HfVSe2Te2 [P-6m2], on the lattice of HfMoSe2Te2; BEEF-vdW; lowest zone-center optical phonon frequency (negative if imaginary): 14.76 cm-1
chalcopyrite GaAlP2; PBEsol; lowest zone-center optical phonon frequency (negative if imaginary): 109.9 cm-1; κl,avg (300 K): 39.91 W/(m K); lattice thermal conductivity κ⊥ (normal to c) at 300 K: 40.14 W/(m K); lattice thermal conductivity κL along c at 300 K: 39.45 W/(m K); isotropic average of the lattice thermal conductivity tensor at 300 K in the absence of isotopic disorder: 40.55 W/(m K)
tetragonal WO3 [P4/ncc], -1.5% uniaxial strain along [110]; PBEsol; lowest zone-center optical phonon frequency (negative if imaginary): -120.8 cm-1
Ga5P2As2Sb [R3m]; GFN1-xTB (tight binding); lowest zone-center optical phonon frequency (negative if imaginary): 26.68 cm-1
LiTcF6 [Fm-3m]; PBEsol; lowest zone-center optical phonon frequency (negative if imaginary): 20.72 cm-1
Cd7Se3Te4 [R3m], at the lattice parameters of Hg7Se3Te4; PET-MAD-S 1.6 (machine-learned potential); lowest zone-center optical phonon frequency (negative if imaginary): 16.38 cm-1
LiCd2GaS4 [I-42m], +3% (001) biaxial strain; HSE06; lowest zone-center optical phonon frequency (negative if imaginary): 68.27 cm-1
Al2O3 (alumina) [P6_3/mmc], under an applied pressure of 8 GPa; r2SCAN; lowest zone-center optical phonon frequency (negative if imaginary): 157.0 cm-1; κl,avg (300 K): 23.26 W/(m K); lattice thermal conductivity κ⊥ (normal to c) at 300 K: 22.89 W/(m K); lattice thermal conductivity κL along c at 300 K: 23.98 W/(m K); isotropic average of the lattice thermal conductivity tensor at 300 K in the absence of isotopic disorder: 23.28 W/(m K) [expt.: Al2O3 (corundum, R-3c) at ambient pressure: thermal conductivity = 0.3 W/(cm K) (in the basal plane, 298 K); Al2O3 (phase not stated) at ambient pressure: thermal conductivity = 0.29 W/(cm K) (ceramic, 293 K, 99% pure); Al2O3 (sapphire, R-3c) at ambient pressure: thermal conductivity = 0.4 W/(cm K) (single crystal, along c, 300 K)]
Mg2ScSn [P4/mmm], (001)-plane biaxial strain: +2.4%, cell clamped out of plane; CHGNet 0.3.0 (machine-learned potential); lowest zone-center optical phonon frequency (negative if imaginary): 26.58 cm-1
In2AuSn2 [P3m1]; PET-OMat-S (machine-learned potential); lowest zone-center optical phonon frequency (negative if imaginary): 44.32 cm-1
Lu2NBi [P4/nmm]; PBEsol; lowest zone-center optical phonon frequency (negative if imaginary): 46.82 cm-1
Fe3GaAl2 [P4/mmm]; HSE03 (remark: doubtful: it relaxed to a cell whose proportions differ from the given one's by over 8%); lowest zone-center optical phonon frequency (negative if imaginary): 111.0 cm-1